Calculated properties

| crystal | space group | system | method | remark | result | experiment |
|---|---|---|---|---|---|---|
| CdPb2Br6 | R-3m | - | r2SCAN0 | - | theoretical electronic band gap 4.29 eV | - |
| TiRh2Al5 | Cm | +1.6% uniaxial strain along [001], other dimensions held | r2SCAN meta-GGA | - | theoretical electronic band gap 0.00 eV | - |
| Sc2RePt3Si4 | P-4m2 | - | HSE06 hybrid DFT | - | ΔE_f -0.97 eV/atom | - |
| RuIr8 | I4/mmm | -3% uniaxial strain along [100] | r2SCAN meta-GGA | - | DOS near E_F (about ±0.2 eV) 0.796 states/eV per atom; strain energy E_s 27.31 meV atom⁻¹; uniaxial normal stress (compression negative) -21.36 GPa | - |
| Ti2CoNiSi2 | R3m | +3% biaxial strain in the (0001) plane | PET-OMAD-S (machine-learned potential) | - | strain energy E_s 15.98 meV atom⁻¹; mean in-plane stress σ_∥ (positive = tensile) 5.359 GPa | - |
| Zr5Al3 | I4/mcm | -2.25% uniaxial strain along [001] | optB88-vdW | - | theoretical electronic band gap 0.00 eV | - |
| Cs2SnCl5Br | I4mm | on the lattice of Cs2GeCl5Br | DFT (PBEsol) | - | electron band mass 0.46 m_e | - |
| Rb2MgH4 | I4/mmm | - | DFT-LDA | doubtful | hole eff. mass (directional harmonic avg.) 1.329 m_e | - |
| FeSe | P6_3/mmc | - | DFT (PBEsol) | not the ground state | net magnetic moment μ 1.17 μB/atom | - |
| Sc4CSeS2 | Cmme | - | DFT-LDA | - | DOS near E_F (about ±0.4 eV) 0.376 states/eV per atom | - |
| CuMn2InTe4 | I-42m | - | SevenNet-0 (machine-learned potential) | - | lowest q = 0 optical phonon frequency ν_opt (minus sign if imaginary) 46.90 cm^-1 | - |
| Rb2GeBr3Cl2I | Cm | Cm order with 60% unlike pairs | DFT (PBEsol) | - | unit-cell parameter a 10.23 Å; unit-cell edge length b 10.83 Å; lattice constant c 7.255 Å; crystal density 3.941 g cm⁻³; average nearest-neighbor distance 2.674 Å | - |
| ZrCrSb | Pnma | +1.6% uniaxial strain along [010] | SevenNet-l3i5 (machine-learned potential) | - | volume 19.3 Å³ per atom | - |
| Ti3Ru | Fm-3m | - | r2SCAN meta-GGA | - | DOS near E_F (about ±0.2 eV) 0.690 states/eV per atom; average band velocity magnitude at E_F 4.211 10⁵ m/s; near-E_F spin polarization 2.98 %; maximum local spin moment 1.237 μB | - |
| Zr2TiGe6 | C222 | - | BLYP | - | volume 19.0 Å³ per atom | - |
| ErZrCo2 | Fm-3m | - | DFT (PBEsol) | - | unit-cell parameter a 6.376 Å; crystal density 9.644 g cm⁻³; average nearest-neighbor distance 2.761 Å; minimum distance from Co to its nearest neighbors 2.761 Å; maximum first-shell bond length around cobalt 2.761 Å | - |
| Zn2Pb3SnS6 | P3m1 | on the lattice of Cd2Pb3SnS6 | HSE06 hybrid DFT | - | theoretical electronic band gap 0.78 eV | - |
| GeAsS3 | C2/m | on the lattice of SiAsS3 | B3PW91 | - | energy at which optical absorption first reaches 10 per micrometre 3.060 eV; power reflection coefficient at 589 nm 27.64 %; real part of the complex refractive index at 589 nm 3.217; real part of the complex refractive index at 193 nm 1.923; extinction coefficient κ (λ = 193 nm) 2.011 | GeAsS3 (amorphous): refractive index 2.393 (film, at 632.8 nm, before light exposure) |
| ordered Cd0.5Zn0.5S0.5Se0.5 | P2/m | - | r2SCAN meta-GGA | - | DOS near E_F (about ±0.2 eV) 0.192 states/eV per atom | - |
| Fe2CoMn3Ni2 | R3m | - | DFT (PBEsol) | doubtful | DOS near E_F (about ±0.2 eV) 1.269 states/eV per atom; near-E_F spin polarization -7.72 %; maximum local spin moment 1.411 μB | - |
| ordered Mg0.5Zn0.5Pt3 | Fm-3m | -1.6% biaxial strain in the (111) plane | HISS | - | volume 14.4 Å³ per atom | - |
| LiAg4Zn4 | I4/mmm | - | MACE-MPA-0 (machine-learned potential) | - | volume 15.9 Å³ per atom | - |
| rutile IrO2 | - | - | TM | - | ΔE_f -0.82 eV/atom | formation enthalpy -242 kJ/mol |
| C4H6S | C2/c | - | SCAN+rVV10 | - | ΔE_f 0.01 eV/atom | - |